Ca$_2$MgSbN (P4/mmm)
functional: r2SCAN+SOC
remark: The undoped crystal's own electrons and holes change the coefficient by 10 μV/K or more up to 10¹⁹ per cm³ at 300 K, up to 10¹⁹ at 600 K and up to 10²⁰ at 900 K, and the second set's often at heavier doping and lower temperature too. Those values hang on the gap, and on giving electrons and holes the same relaxation time. r2SCAN usually makes a gap too narrow. HSE06 gives these bands a gap of 0.05 eV
intrinsic a-axis conductivity normalised by the relaxation time τ at 300 K: 0.63 ×10¹⁸ per Ω m s
intrinsic a-axis conductivity normalised by the relaxation time τ at 600 K: 1.9 ×10¹⁸ per Ω m s
intrinsic a-axis conductivity normalised by the relaxation time τ at 900 K: 3.3 ×10¹⁸ per Ω m s
c-axis electrical conductivity per relaxation time σ/τ of the undoped material at 300 K: 1.1 ×10¹⁸ per Ω m s
c-axis electrical conductivity per relaxation time σ/τ of the undoped material at 600 K: 3.9 ×10¹⁸ per Ω m s
c-axis electrical conductivity per relaxation time σ/τ of the undoped material at 900 K: 7.2 ×10¹⁸ per Ω m s